## ScBiAl$_2$O$_6$ (scandium bismuth aluminum oxide) [R3], Ge dopant on a Bi site (Ge$_{\mathrm{Bi}}$), substituted fraction x = 1/4
PBEsol0 results
calculated HOMO-LUMO gap: 2.244 eV
total spin magnetic moment of the cell: 1 μB
max. atomic spin moment m$_s$: 0.335 μB

## ordered Sn$_{0.25}$Si$_{0.25}$Ge$_{0.5}$ [P1], neutral Sn on the Ge site (Sn$_{\mathrm{Ge}}$) (site 2 of 4), supercell of 32 atoms
DFT (PBE) results
calculated HOMO-LUMO gap: 0.025 eV

## SnSi$_{11}$ (tin silicide) [P3m1]
GFN1-xTB (tight binding) results
calculated HOMO-LUMO gap: 0.130 eV

## spinel Cr$_2$CdSe$_4$ [Fd$\bar{3}$m], neutral Se interstitial (Se$_{\mathrm{i}}$), supercell of 28 atoms
DFT (PBEsol) results
remark: doubtful: the moment doesn't fit the electron count, so bands are partly filled on this k-mesh
calculated HOMO-LUMO gap: 0.000 eV

## Ba$_2$SnTiO$_6$ (barium tin titanium oxide) [Fm$\bar{3}$m], neutral Ti on the Ba site (Ti$_{\mathrm{Ba}}$), supercell of 30 atoms
PBE+U results
calculated HOMO-LUMO gap: 0.129 eV

## ordered W$_{0.5}$Mo$_{0.5}$S$_{1.5}$Te$_{0.5}$ [P3m1], In dopant on a W site (In$_{\mathrm{W}}$), substituted fraction x = 1/4
DFT-LDA results
calculated HOMO-LUMO gap: 0.000 eV

## Co$_3$IrGeSi$_3$ [R3], Au dopant on an Ir site (Au$_{\mathrm{Ir}}$), substituted fraction x = 1/4
MS2 results
calculated HOMO-LUMO gap: 0.000 eV

## ordered Ga$_{0.5}$Al$_{0.5}$P$_{0.5}$As$_{0.5}$ [P3m1], neutral As interstitial (As$_{\mathrm{i}}$), supercell of 36 atoms
r2SCAN meta-GGA results
calculated HOMO-LUMO gap: 0.043 eV